Computed values

compound & case & theory & remark & result \\
\hline
aqueous-phase reaction of HF with SiH2(OH)-SiH2SiH3 (Si cluster model) that breaks the Si-Si bond & microsolvated by 3 extra waters, 1 mol/L etchant, associative route & LC-ωPBE-D3(BJ)/SMD//B3LYP-D4 & this method missed its lab check & Gibbs free energy of the reactant complex relative to the separated reactants at 25 °C 21.3 kJ/mol; free energy of TS1 (Si–F formation with H transfer) relative to the isolated reactants at 25 °C 59.3 kJ/mol; free-energy difference at 25 °C (first intermediate, an adduct, minus separated reactants) 51.9 kJ/mol; Gibbs free energy of TS2 (Si–Si bond cleavage) relative to the separated reactants at 25 °C 94.1 kJ/mol; ΔG(separated reactants → Int2) at 25 °C, with the bond cleaved and a new substituent on the central atom 80.1 kJ/mol; Gibbs free energy of the product complex relative to the separated reactants at 25 °C -82.7 kJ/mol \\
HF attack on a Si(OSiH3)(OH)F-OSiH3 cluster representing SiO2 with Si–O bond rupture in aqueous medium & microsolvated by 3 extra waters, 1 mol/L etchant, associative route & ωB97M-V/C-PCM//B3LYP-D4 & this method missed its lab check & Gibbs free energy of the reactant complex relative to the separated reactants at 25 °C 27.2 kJ/mol; free energy of activation from the separated reactants to the first transition state at 25 °C (Si–F bond formation with 2 hydrogen transfers) 51.8 kJ/mol; free-energy difference at 25 °C (first intermediate, an adduct, minus separated reactants) 35.1 kJ/mol; G_rel of the 2nd TS (H transfer, 25 °C, reference: reactants at infinite separation) 39.3 kJ/mol; relative free energy at 25 °C of the adduct formed as the second intermediate, with the sum of the isolated reactants set to zero 37.2 kJ/mol; ΔG(separated reactants → Si-O cleavage TS3) at 25 °C 43.5 kJ/mol \\